Q: What does r²SCAN give for NiCoSi2 [P4/mmm, No. 123] (remark: doubtful: it includes the strain energy of another functional's geometry)?
A: The ΔE_f is -0.28 eV/atom.

Task: estimate the DFT-LDA result for MgY4ScRu2 [R-3m, No. 166] (remark: doubtful: it includes the strain energy of another functional's geometry).
Answer: ΔE_f -0.05 eV/atom

Q: What does GGA-PBEsol give for Cd4SSeTe2 [P3m1, No. 156]?
A: The ΔE_f is -0.46 eV/atom.

Task: estimate the r²SCAN result for MgZr2O5 [Cmcm, No. 63] (remark: doubtful: it includes the strain energy of another functional's geometry).
Answer: ΔE_f -3.56 eV/atom

Q: What does GGA-PBE give for KLiNb2O6 [R3, No. 146]?
A: The ΔE_f is -2.51 eV/atom.

Task: estimate the PET-OMat-S (machine-learned potential) result for ScCo6Ge6 [P6/mmm].
Answer: ΔE_f -0.35 eV/atom

Task: estimate the GGA-PBE result for MgLaLuO4 [I4mm] (remark: doubtful: it includes the strain energy of another functional's geometry).
Answer: ΔE_f -3.01 eV/atom

Task: estimate the GGA-PBEsol result for YSc4N5 [R-3m, No. 166].
Answer: ΔE_f -2.03 eV/atom

Task: estimate the GGA-PBEsol result for Si4Ge3Sn [P3m1].
Answer: ΔE_f 0.07 eV/atom

Task: estimate the DFT-LDA result for CuCoSe2 [P3m1, No. 156] (remark: not the ground state; doubtful: it includes the strain energy of another functional's geometry).
Answer: ΔE_f -0.03 eV/atom

Task: estimate the revPBE result for strontium peroxide [I41/amd, No. 141].
Answer: ΔE_f -1.23 eV/atom
Experimentally, SrO2 (I4/mmm) has a formation enthalpy of -633.4 kJ/mol (298 K).

Q: What does GGA-PBEsol give for WTaGe2Si2 [P4/mmm]?
A: The ΔE_f is -0.31 eV/atom.